According to ωB97M-V/SMD//B3LYP-D4 with no outer waters, aqueous [Ir(OH)4(H2O)2]⁻ (octahedral, singlet) has an intrinsic atomic orbital partial charge on iridium of 1.29 e, an IAO charge per coordinated OH group (avg.) of -0.65 e, an IAO group charge averaged over the water ligands of 0.16 e and an IAO charge on the most positive H of 0.432 e. At the ωB97M-V/SMD//B3LYP-D4 with no outer waters level, the water-solvated [Ir(NH₃)₆]⁴⁺ cation (octahedral, doublet) shows an intrinsic atomic orbital partial charge on iridium of 1.62 e, an IAO fragment charge averaged over the NH3 ligands of 0.40 e, an IAO charge on the most positive H of 0.380 e and a spin population at the Ir center of 1.01.